LDA predicts that CsCaSbCl₆ (space group P312) (+1% biaxial strain in the (0001) plane, other dimensions held) (remark: doubtful: it relaxed to a cell whose proportions differ from the given one's by over 8%) has an E(ε) − E(0) of 1.130 meV atom⁻¹ and a mean in-plane stress (negative in compression) of 0.560 GPa.

PBEsol+DMFT gives MnCN₂ (space group R3̄m) a max. long-lived d moment (PM state) of 4.763 Bohr magnetons and a largest instantaneous d-shell magnetic moment of 4.788 Bohr magnetons.

PET-OMat-S (machine-learned potential) predicts that Al₆BAs₇ (space group R3m) (+1.5% biaxial strain in the (0001) plane) has an E(ε) − E(0) of 4.687 meV atom⁻¹ and a mean in-plane stress (negative in compression) of 2.197 GPa.

BEEF-vdW gives AlGeTaO6 (space group P42nm) (+1% uniaxial strain along [001]) an average electron effective mass of 0.75 m₀.

HSE gives YbNiIn2 (space group Cmcm) (-3% uniaxial strain along [010]) a calculated bandgap of 0.00 eV.

r²SCAN predicts that LaNiAl (space group C2/m) has a Debye temperature from elastic constants of 286.8 K. In experiments on LaNiAl (phase not stated), the Debye temperature is 228 K (calorimetric, heat capacity).

GGA-PBEsol gives D03 Fe₃Al (+2% biaxial strain in the (111) plane, other dimensions held) an orbital magnetic moment μL of the most magnetic species of 0.059 Bohr magnetons, an E(ε) − E(0) of 12.32 meV atom⁻¹ and a mean in-plane stress (negative in compression) of 8.798 GPa.

PBEsol+SOC gives TaMoCo4 (space group P-3m1) a near-Fermi-level density of states (DOS, window half-width ≈ 0.4 eV) of 1.509 states/eV per atom, a highest spin magnetic moment among all atomic sites of 1.182 Bohr magnetons and a maximum on-site orbital magnetic moment (absolute value) of 0.067 Bohr magnetons.